Simulation summary

[DD-PBE0 on HSE06 geometries] baddeleyite-type HfO2, pair made of substitutional Ba on the Hf site and an interstitial Cu atom, charge 0, spin 1/2, about C1 symmetry, nucleus: Ba with 7 O at 2.35 to 2.62 Å, part of the defect, 3.13 Å from the atom with the most spin (remark: the sign means little, as η is near 1): quadrupole coupling eQVzz/h of ¹³⁷Ba = -84.3 MHz